According to GGA-PBEsol, CaYTeSe (space group Cm) has a density of electronic states g(E) within roughly 0.4 eV on either side of the Fermi level of 0.390 states/eV per atom.
At the Stillinger-Weber (force field) level, Hg<sub>4</sub>Se<sub>2</sub>STe (space group Pm) shows a Voigt–Reuss–Hill shear modulus of 18.06 GPa, a Hill Young's modulus E<sub>H</sub> of 48.57 GPa, a ν (Hill average) of 0.344, a v<sub>L</sub> (polycrystal) of 3.060 km/s, a transverse wave speed c<sub>T</sub> in a polycrystalline solid of 1.490 km/s and a Debye temperature Θ<sub>D</sub> from the average sound velocity of 163.0 K.
At the r²SCAN level, LaAg<sub>2</sub>Si<sub>2</sub> (space group Fmmm) shows a density of electronic states g(E) within roughly 0.4 eV on either side of the Fermi level of 0.243 states/eV per atom.
At the PBEsol on HSE06 bands with spin–orbit coupling level, ScInN<sub>2</sub> (space group R-3m) (+2.4% (0001) biaxial strain) (remark: doubtful) shows a directionally averaged electron mobility at 300 K of 789.0 cm²/(V s), a μ<sub>n</sub> (∥ strain plane, avg., 300 K) of 750.5 cm²/(V s), a μ<sub>n</sub> (300 K, normal to strain plane) of 865.9 cm²/(V s), a direction-averaged hole drift mobility at 300 K of 77.02 cm²/(V s), a hole mobility at 300 K averaged over directions in the strained plane of 55.44 cm²/(V s) and a hole mobility μ<sub>h</sub> normal to the plane of strain at 300 K of 120.2 cm²/(V s).